At the r2SCAN+rVV10 level, a Si substitutional on Sb (site 5 of 5) in triclinic BiSb₅Se₃Te₆ (P1) (1 in 10) shows an a-axis length of 4.191 Å, a lattice constant b of 11.06 Å, a lattice parameter c of 11.25 Å, an average nearest-neighbor distance at the 6-coordinate dopant site of 2.774 Å and a ΔV_atom/V_atom of -1.908 %.
According to GGA-PBE, orthorhombic ordered Ga₀.₅Al₀.₅As (Pmn2₁) has an a-axis length of 4.068 Å, a lattice constant b of 8.133 Å and a lattice parameter c of 5.752 Å.
At the r²SCAN level, rhombohedral YAlO₃ (R3̄c) shows an a-axis length of 5.259 Å, a lattice parameter c of 12.64 Å, a mass per unit volume of 5.395 g/cm^3, an avg. NN distance rNN of 1.959 Å and a smallest interatomic separation of 1.887 Å. Experiment gives YAlO3 (perovskite, Pnma) a density of 5.35 g/cm³ (from unit-cell volume).
At the r2SCAN+D3(BJ) level, an As substitutional on S (next to 2 Ta and 1 W) in orthorhombic TaW₂MoS₈ (Pmm2) (1 in 16) shows an a-axis length of 3.210 Å, a lattice constant b of 12.36 Å, a lattice parameter c of 5.563 Å, an average nearest-neighbor distance at the 3-coordinate dopant site of 2.575 Å and a ΔV_atom/V_atom of 0.773 %.
According to GGA-PBEsol, rhombohedral Sc₂InAl₂N₅ (R3̄m) has an a-axis length of 3.087 Å and a lattice parameter c of 37.50 Å.
At the GGA-PBEsol level, a N substitutional on C in cubic Ge₅C₃ (P4̄3m) (8.33% N) shows an a-axis length of 4.867 Å, an average nearest-neighbor distance at the 4-coordinate dopant site of 2.089 Å and a ΔV_atom/V_atom of -0.116 %.
According to GGA-PBEsol, a Sn substitutional on Sc in rock-salt ScN (1 in 16) has an a-axis length of 4.477 Å, an average nearest-neighbor distance at the 6-coordinate dopant site of 2.240 Å and a ΔV_atom/V_atom of 0.295 %.
At the LDA level, Ga substituting for Zn in CdZnSeTe (R3m) (1 in 7) shows an a-axis length of 4.254 Å, a lattice parameter c of 20.96 Å, an average nearest-neighbor distance at the 4-coordinate dopant site of 2.653 Å and a ΔV_atom/V_atom of 1.326 %.